Simulation summary

With vdW-DF-C09, we obtain for CoMnBaAs2 (space group I-4m2) (remark: doubtful) a density of states within about 0.2 eV of the Fermi energy of 0.747 states/eV per atom, a spin polarization near the Fermi level of -0.23 % and a largest atomic spin magnetic moment of 2.403 μ_B.
Calculations on MgCd2ZnO4 (space group Pm) (+3% uniaxial strain along [001]) with DFT-PBE (remark: doubtful) yield a direction-averaged hole mass m_h (harmonic mean) of 0.375 m_0.
Calculations on AlInO3 (space group R32) with DFT-PBE yield an elastic stiffness constant C33 of 285.1 GPa, an elastic stiffness constant C44 of 75.57 GPa, a Voigt-Reuss-Hill Poisson ratio ν_VRH of 0.304, a v_L (polycrystal) of 7.200 km/s, a transverse wave speed c_T in a polycrystalline solid of 3.822 km/s and a Debye temperature from elastic constants of 573.4 K.
Calculations on ZrHfSi2O8 (space group I-4m2) with DFT-PBE yield a formation energy per atom of -3.18 eV atom⁻¹.
Calculations on In2PN (space group P-4m2) with DFT-PBE yield a formation energy per atom of 0.08 eV atom⁻¹.
With DFT-PBE, we obtain for BST 50/50 (space group Pm) an a-axis lattice constant of 4.041 Å, a b of 3.959 Å, a lattice constant c of 8.073 Å, a ρ_calc of 5.357 g/cm3, a mean nearest-neighbour (NN) spacing of 2.060 Å and a lattice angle β of the conventional cell of 90.39 deg.
With DFT-PBEsol, we obtain for a sheet of WSeTe a theoretical minimum vertical band gap of 1.430 eV.
Calculations on GeSiO4 (space group Cmmm) with DFT-r2SCAN yield a static dielectric constant of 11.7.